{"formula": "substitutional Cl on the N site in an a-HfO2/a-SiO2 stack between TiN(001) electrodes with an excess of 1.7 O per nm²", "case": "in the electrode's outer plane at interface 1 (with the amorphous HfO2), at a site bonded to 5 Ti, 8.6×10¹³ per cm²", "xc": "r²SCAN", "remark": "one site in one model", "nearest-neighbor distance of the Cl atom, to Ti [Å]": 2.380, "charge state of the Cl atom by Bader charge partitioning [e]": -0.79}